Simulation summary

optB88-vdW//rev-vdW-DF2 predicts that the reaction Ru(hfac)* + H* → Ru* + Hhfac* on Ru(0001) (Hhfac: hexafluoroacetylacetone (enol), hfac: hexafluoroacetylacetonate) (remark: the same calculation in rev-vdW-DF2 missed its lab check; the saddle is only one stage's, and another may be higher; the barrier may be far too high, as the path may not begin at the reactant's lowest pose; DFT didn't follow the whole path) has an activation barrier from the separately adsorbed reactants of 1.80 eV.
r2SCAN+rVV10//rev-vdW-DF2 predicts that the reaction TaI5* + Al* → TaI4* + AlI* on Al-terminated Al3Ta(110) (remark: the same calculation in rev-vdW-DF2 missed its lab check; close to its periodic image, so may depend on the cell's size) has an activation barrier from the separately adsorbed reactants of 0.11 eV.
optB88-vdW//rev-vdW-DF2 gives the reaction H2O* + O* → 2 OH* on Si-terminated Mo3Si(110) (remark: the same calculation in rev-vdW-DF2 missed its lab check; a lower minimum lies just before the saddle; the top lies below the separated reactants or products) an activation barrier from the separately adsorbed reactants of -0.18 eV.
optB88-vdW//rev-vdW-DF2 gives cyclo[CH(O)CH2CH2CHCHCH]* + O* → cyclo[CH(O)CH2CHCHCHCH]* + OH* on Mo(110) (remark: the same calculation in rev-vdW-DF2 missed its lab check) an activation barrier from the separately adsorbed reactants of 1.51 eV.
r2SCAN+rVV10//rev-vdW-DF2 predicts that the reaction Me-amd* + H2O* → HMe-amd* + OH* on Cu(111) (HMe-amd: N,N'-dimethylacetamidine, Me-amd: N,N'-dimethylacetamidinate) (remark: the same calculation in rev-vdW-DF2 missed its lab check) has an activation barrier from the separately adsorbed reactants of 0.05 eV.
RPBE//rev-vdW-DF2 gives the reaction Rh(C2H4)2(Cp)* + H* → Rh(C2H4)2* + CpH* on Rh(111) (remark: only an estimate, as no saddle converged) an activation barrier from the separately adsorbed reactants of 0.64 eV.
optB88-vdW//rev-vdW-DF2 predicts that the reaction TiCl4* + H* → TiCl3* + HCl* on Si/Ti-terminated C54-TiSi2(131) (axes a < b < c) (remark: the same calculation in rev-vdW-DF2 missed its lab check; only an estimate, as no saddle converged; a reactant or product has no intact minimum) has an activation barrier from the separately adsorbed reactants of 1.12 eV.
rev-vdW-DF2 predicts that the reaction cyclo[C(CHCH2)CHCHCHCH]* + O* → cyclo[C(CHCH)CHCHCHCH]* + OH* on Ir(111) (remark: this method missed its lab check) has an activation barrier from the separately adsorbed reactants of 1.54 eV.
RPBE//rev-vdW-DF2 gives the reaction SiF* + H* → HF* + Si* on Mo/Si-terminated tetragonal MoSi2(110) (remark: a lower path, on which other bonds change too, may exist) an activation barrier from the separately adsorbed reactants of 2.04 eV.
RPBE//rev-vdW-DF2 gives the reaction Ti(CH3)2Cp2* + H* → Ti(CH3)2(Cp)* + CpH* on Al-terminated Al3Ti(110) (remark: only an estimate, as no saddle converged) an activation barrier from the separately adsorbed reactants of 2.26 eV.
RPBE//rev-vdW-DF2 gives NH2_ad + O_ad → NH_ad + OH_ad on TaN(10-11) (ε phase, N-terminated) (remark: the barrier may be too low, as DFT didn't follow the whole path; a much lower path may exist) an activation barrier from the separately adsorbed reactants of 1.55 eV.
r2SCAN+rVV10//rev-vdW-DF2 predicts that the reaction Ti(N(CH3)2)2Cl2* + Al(N(CH3)2)2* → Al(N(CH3)2)2Cl* + Ti(N(CH3)2)2Cl* on Al-terminated γ-TiAl(110) (remark: the same calculation in rev-vdW-DF2 missed its lab check; the energy of spin polarization is rev-vdW-DF2's; close to its periodic image, so may depend on the cell's size; a lower minimum lies just before the saddle; the slab's lower magnetic state isn't used) has an activation barrier from the separately adsorbed reactants of 0.61 eV.
optB88-vdW//rev-vdW-DF2 predicts that the surface reaction CCHCHC* + O* ⟶ CCHCC* + OH* on the Co(0001) slab (remark: the same calculation in rev-vdW-DF2 missed its lab check) has an activation barrier from the separately adsorbed reactants of 1.88 eV.
RPBE//rev-vdW-DF2 predicts that the step in which adsorbed NiHCl and adsorbed H react to give adsorbed NiCl and adsorbed H2 on Al/Ni-terminated NiAl(110) has an activation barrier from the separately adsorbed reactants of 0.90 eV.
rev-vdW-DF2 gives the formation of Rh(PF3)2* and SiCl4* from RhCl(PF3)2* and SiCl3* on the Si-terminated (011) facet of MnP-type RhSi (b < a < c setting) (remark: this method missed its lab check; further bonds break past the saddle) an activation barrier from the separately adsorbed reactants of 1.20 eV.